{"formula": "amorphous form of Ga₂O₃", "case": "H atom (neighbours Ga at 1.58 Å (which has 3 O), Ga at 1.73 Å (5 O); nearest O at 2.46 and 2.48 Å) at an O vacancy with one H 3.4 Å away (charge 0; as H on metal; the missing O was bonded to 3 Ga; the metals nearest to the vacant site are Ga at 2.2 Å, Ga at 2.4 Å, Ga at 2.6 Å, Ga at 3.1 Å and Ga at 3.3 Å)", "xc": "DFT-r2SCAN", "remark": "not checked against measurements; a learned potential made the glass; this form is never the stable one in HSE06", "Fermi contact term of the ¹H hyperfine interaction [MHz]": 11.5, "principal hyperfine parameter Aii of ¹H (smallest in magnitude) [MHz]": 10.2, "principal ¹H hyperfine coupling constant of intermediate magnitude [MHz]": 11.1, "largest-magnitude principal value of the ¹H hyperfine tensor [MHz]": 13.2}
{"formula": "Pt/ML-WS₂ (single adatom) at 1.5% biaxial tension", "xc": "r2SCAN+rVV10", "dTS(ad–S), shortest, lowest-barrier hop [Å]": 2.11, "saddle-point height over the outermost atom of the clean surface, lowest-energy hopping path [Å]": 1.75, "Bader partial charge at the lowest-barrier hop's transition state [e]": -0.02, "abs(ms) of the adatom from Hirshfeld partitioning, saddle point of the lowest-barrier hop [μB]": 0.00}
{"formula": "amorphous In-Ga-Zn-O (In:Ga:Zn = 5:1:6)", "case": "In atom (with a share of the trapped electrons; neighbours O at 2.05, 2.18 and 2.18 Å; nearest metal In at 2.89 Å; 1.56 Å from the defect) at an O vacancy (charge 0; the missing O was bonded to 2 In and 2 Zn; nearest metals In at 1.6 Å, In at 1.9 Å, Zn at 2.3 Å, Zn at 2.7 Å and Zn at 2.9 Å)", "xc": "LAK on r2SCAN geometries", "remark": "such values missed their lab check, which had only other elements; a learned potential made the glass", "C_Q(¹¹⁵In) [MHz]": -394, "EFG asymmetry parameter η": 0.59}
{"formula": "amorphous In-Ga-Zn oxide (In:Ga:Zn = 2:1:1)", "case": "Ga atom (with a share of the trapped electrons; neighbours O at 1.84, 1.87 and 1.90 Å; nearest metal In at 2.65 Å; 1.56 Å from the defect) at an O vacancy with one H 2.6 Å away (charge -1; as H on metal; the missing O was bonded to 1 In, 1 Ga and 2 Zn; the metals nearest to the vacant site are Ga at 1.6 Å, In at 1.7 Å, Zn at 2.2 Å, Zn at 2.3 Å and Zn at 3.6 Å)", "xc": "DFT-r2SCAN", "remark": "such values missed their lab check; a learned potential made the glass; metals trap two of the electrons, and in HSE06 such forms are almost never as stable as charge +1", "⁷¹Ga quadrupolar coupling constant C_Q [MHz]": 15.2, "EFG asymmetry parameter η": 0.72}
{"formula": "C", "sg": "Fd-3m", "case": "Be on C's site next to Si on C's site, charge -1, spin 1/2, about C3v symmetry, nucleus: C with 4 C at 1.52 to 1.55 Å, 2.66 Å from the atom with the most spin, mean of 3 alike", "xc": "DFT-HSE06", "isotropic ¹³C hyperfine coupling constant [MHz]": 9.84, "b(¹³C) (where A∥ = a + 2b) [MHz]": 1.76, "∫(ρ↑ − ρ↓) dV over the atom's Voronoi cell [electrons]": 0.013, "PAW-sphere s spin population of the atom [electrons]": 0.002, "PAW-sphere p spin population of the atom [electrons]": 0.008}
{"formula": "wurtzite GaN with substitutional Ca on 18.8% of cations, charge-compensated by N vacancies on 6.25% of the N sublattice", "case": "zero stress, one Ga₃₉Ca₉N₄₅ special quasirandom structure (SQS)", "xc": "r2SCAN+rVV10", "remark": "not checked against measurements", "longitudinal sound velocity v33^D [km/s]": 6.92}
{"formula": "h-boron nitride", "case": "C on the B site complexed with C on the B site, at the measured lattice, charge +1, spin 1/2, about C2v symmetry, nucleus: B with 3 N at 1.42 to 1.52 Å, 2.49 Å from the atom with the most spin", "xc": "DFT-HSE06", "¹¹B nuclear quadrupole coupling eQV_zz/h [MHz]": 3.46, "EFG asymmetry parameter η": 0.56, "∫(ρ↑ − ρ↓) dV over the atom's Voronoi cell [electrons]": 0.002, "PAW-sphere p spin population of the atom [electrons]": 0.002}
{"formula": "amorphous In-Zn oxide (In:Zn = 1:3)", "case": "O atom (bonded to 3 In and 1 Zn; 3.48 Å from the defect) at interstitial H (charge +1; as a hydroxyl; nearest metals Zn at 2.4 Å, Zn at 2.5 Å, In at 2.6 Å, In at 2.9 Å and Zn at 2.9 Å)", "xc": "DFT-r2SCAN", "remark": "such values missed their lab check; a learned potential made the glass; includes a lasting rearrangement of the glass", "¹⁷O quadrupole coupling C_Q (eQV_zz/h) [MHz]": 2.40, "EFG asymmetry parameter η": 0.66}
{"formula": "AlN (P63mc) with C on 2.78% of the Al sites (1.3×10²¹ cm⁻³)", "case": "periodic array of neutral dopants, at the undoped r2SCAN lattice, site symmetry m, no spin-orbit coupling", "xc": "LAK on r2SCAN geometries", "remark": "not checked against measurements", "doping-induced valence band edge shift (aligned at the host cores) [eV]": 0.048, "VBM spectral weight [%]": 80, "projection of the VBM state onto C [%]": 0.1, "exchange splitting of the valence band maximum (minority minus majority spin) [eV]": 0.004}
{"formula": "amorphous HfO₂/monolayer WSe₂ stack", "case": "W atom (bonded to 1 H at 1.69 Å and 5 Se at 2.51 to 2.54 Å; bonded to the added H; 3.1 Å into the monolayer WSe2 from the other interface) at a Se vacancy with added 2 H (charge 0; 2.0 Å into the monolayer WSe2 from the interface) in a stack", "xc": "HSE06 ΔSCF on HSE06+D3(BJ) geometries", "remark": "atoms' shifts narrowly missed their lab check; one small model of the interface", "W 4f binding-energy shift relative to the defect-free monolayer WSe₂ mean line [eV]": -0.31}
{"formula": "hydroxylated, reconstructed tetragonal SrTiO₃(001) with a SrO termination, twofold Sr-bridging OH and lattice OH, following replacement of 1.7 OH per nm² by Cl", "case": "1.21 nm^2 surface supercell", "xc": "r2SCAN+rVV10", "remark": "from a provisional projection", "mean ICOHP of the intact Sr–O back bonds before modification, for surface Sr bonded to 1 Cl of the added atoms [eV]": -0.72, "mean ICOHP of the intact Sr–O back bonds after modification, for surface Sr bonded to 1 added Cl [eV]": -0.73}
{"formula": "gaseous Si(tBu)F2", "case": "name: (tert-butyl)difluorosilicon", "xc": "binary-encounter-Bethe (BEB) theory on G0W0 levels//ωB97X-D3(BJ)", "remark": "not checked against measurements", "electron impact energy at maximum σ_ion [eV]": 81}
{"formula": "1T-hafnium disulfide", "sg": "P-3m1", "case": "N at an interstitial site, chemical potentials referenced to the elemental phases", "xc": "DFT-HSE06", "remark": "a lower state may be missing; not checked against measurements", "midgap formation energy [eV]": 1.57, "defect charge state q (EF at midgap) [e]": -1, "charge-state +1 formation energy (EF at the VB maximum) [eV]": 1.94, "charge-state 0 formation energy (EF at the VB maximum) [eV]": 2.15, "charge-state -1 formation energy (EF at the VB maximum) [eV]": 2.50}
{"formula": "scission of the Si-N bond of Si(NHSiH₃)F₂-NHSiH₃ (a Si3N4 model cluster) by H₂PO₄⁻ in aqueous solution", "case": "associative pathway, 3 additional explicit waters, etchant concentration 1 mol/L", "xc": "ωB97M-V/C-PCM//B3LYP-D4", "remark": "this method missed its lab check", "ΔG of the reactant complex vs. separated reactants (25 °C) [kJ/mol]": 12.1, "G(TS1) − G(separated reactants) for Si–O formation at 25 °C [kJ/mol]": 33.2, "Gibbs free energy at 25 °C of adduct intermediate Int1 referenced to the infinitely separated reactants [kJ/mol]": -5.4, "Gibbs free energy of TS2 (2 H transfers) relative to the separated reactants at 25 °C [kJ/mol]": 29.0, "Gibbs free energy change from the separated reactants to the second intermediate, an adduct, at 25 °C [kJ/mol]": -2.1, "Gibbs free energy of TS3 (Si-N bond cleavage) relative to the separated reactants at 25 °C [kJ/mol]": 4.8}
{"formula": "4H-silicon carbide", "case": "Sc on the Si site complexed with antisite Si on the C sublattice, 4H, q = +3, Cs symmetry", "xc": "RPBE at r2SCAN's lattice", "⟨d(Si–C)⟩ over 3 C neighbors of the defect Si [Å]": 1.863}
{"formula": "Si(111), with one CH3 on each top Si atom", "case": "one impact of a neutral 25 eV Ar atom, incident along the normal, aimed at a point 0.1 Å from the highest Si atom, on a line that passes 0.96 Å from H 2.3 Å above the top and 0.99 Å from H 2.3 Å above the top, slab at 0 K, depths below the host's highest atom, negative above it", "xc": "r2SCAN molecular dynamics", "remark": "one trajectory, not a mean", "projectile kinetic energy Ek at time 112.8 fs [eV]": 0.32, "projectile kinetic energy Ek at time 153.6 fs [eV]": 0.31, "projectile kinetic energy Ek at time 194.1 fs [eV]": 0.32, "projectile kinetic energy Ek at time 234.5 fs [eV]": 0.33, "projectile kinetic energy Ek at time 275.1 fs [eV]": 0.32}
{"formula": "the product complex of the gas-phase ligand exchange GaH(C2H5)2 + AlH3 → GaH2(C2H5) + AlH2(C2H5)", "case": "singlet", "xc": "ωB97M-V//ωB97X-D3(BJ)", "remark": "not checked against measurements", "H(298 K) − ΣH(free reactants, 298 K) [kJ/mol]": -133.1}
{"formula": "F-43m AlP host with selenium incorporated at 3.12% of the phosphorus lattice positions (7.6×10²⁰ cm⁻³)", "case": "periodic neutral impurities, r2SCAN lattice of the undoped host, spin-orbit coupling neglected", "xc": "LAK on r2SCAN geometries", "remark": "not checked against measurements", "doping-induced valence band edge shift (aligned at the host cores) [eV]": -0.059, "VBM spectral weight [%]": 99, "projection of the VBM state onto Se [%]": 1.2, "doping-induced conduction band edge shift (aligned at the host cores) [eV]": -0.045, "conduction-band-edge spectral weight after doping [%]": 99, "Se-projected weight of the conduction-band edge [%]": 2.0}
{"formula": "slab of Si₀.₅Ge₀.₅(100)-(2×1) with each dimer atom's dangling bond saturated by one Cl and a further 13.1 O atoms adsorbed per nm²", "case": "removal of one surface atom as GeCl2(g), 1.23 nm^2 surface supercell", "xc": "RPBE//r2SCAN+rVV10", "remark": "not checked against measurements; a rebuilt layer, which a real surface needn't reach; an upper bound; one random arrangement of the alloy", "ΔE_removal at the most favorable site found, with any ligands drawn from the surface [eV]": 0.70}
{"formula": "CuAu-I ordered In₀.₅Ga₀.₅As", "sg": "P-4m2", "case": "Os on the Ga site, In and Ga in alternate (001) planes (the real alloy is mostly random), charge +1, atom: In with 4 As at 2.62 to 2.68 Å, 4.2 Å from the defect", "xc": "HSE06 ΔSCF on r2SCAN geometries", "remark": "such values missed their lab check, which had only other elements; one k-point can split like atoms by about 0.3 eV", "In 3d core-level shift relative to the perfect crystal [eV]": 0.15}
{"formula": "amorphous In-Ga-Zn-O (In:Ga:Zn = 3:1:1)", "case": "O atom (of a hydroxyl; neighbours Ga at 2.16 Å (which has 5 O), In at 2.20 Å (6 O), In at 2.20 Å (6 O); H at 0.969 Å; 0.97 Å from the defect) at an O vacancy holding two H (charge +2; as one H on metal and a hydroxyl; the missing O was bonded to 4 In; nearest metals In at 2.1 Å, In at 2.5 Å, In at 2.6 Å, In at 3.1 Å and In at 3.7 Å)", "xc": "DFT-r2SCAN", "remark": "such values missed their lab check; a learned potential made the glass", "¹⁷O quadrupole coupling C_Q (eQV_zz/h) [MHz]": -5.76, "EFG asymmetry parameter η": 0.47}
{"formula": "second intermediate in the aqueous cleavage of the Si-O bond of SiF3-OAl(OH)2(H2O) (a cluster model of a silicate of Al) by OH⁻", "case": "3 further explicit waters, etchant at 1 mol/L, associative path; at this point: adduct", "xc": "ωB97M-V/SMD//B3LYP-D4", "Si–O(leaving group) Wiberg bond index": 0.77, "IAO partial charge of the central Si [e]": 1.98, "intrinsic atomic orbital (IAO) charge of the departing oxygen [e]": -1.08}
{"formula": "SiO₂ (amorphous, Si:OH = 6:1, model formula Si₃₆O₇₅H₆)", "case": "reaction Si-OH + CH3OH → Si-OCH3 + H2O of one molecule with one Si-OH bond, lowest-lying among such bonds considered", "xc": "rev-vdW-DF2 on r2SCAN+rVV10 geometries", "remark": "the same calculation in r2SCAN+rVV10 missed its lab check on reaction energies; the glass is a bond-switching model", "reaction energy ΔE (from the isolated molecule and bare glass, byproduct released as gas, negative if favorable) [eV]": -0.19}
{"formula": "the reaction SiF(CH3)3* → SiF(CH3)2* + CH3* on W(110)", "xc": "optB88-vdW//rev-vdW-DF2", "remark": "the same calculation in rev-vdW-DF2 missed its lab check; a lower path, on which other bonds change too, may exist; only an estimate, as no saddle converged", "activation barrier relative to the adsorbed reactant [eV]": 1.36, "energy of the activated complex relative to the reactant in the gas phase [eV]": 0.72}